Simulation summary

an O vacancy near the interface of orthorhombic HfO2(100) on amorphous SiO2, 3.0 Å into the orthorhombic HfO2 from interface 2, at a site bonded to 4 Hf by HSE06 (remark: one site in one model; a metastable level; this method missed its lab check) -> trap energy above the o-HfO2 valence band maximum, +1/0 transition 4.02 eV, thermodynamic (+1/0) charge-state transition level below the CB minimum of orthorhombic-phase HfO2 2.01 eV, (+1/0) charge transition level above the a-SiO2 VBM 4.43 eV, Ec − E(+1/0), amorphous SiO2 3.05 eV, trap energy above the o-HfO2 valence band maximum, 0/-1 transition 5.36 eV, thermodynamic (0/-1) charge-state transition level below the CB minimum of orthorhombic-phase HfO2 0.67 eV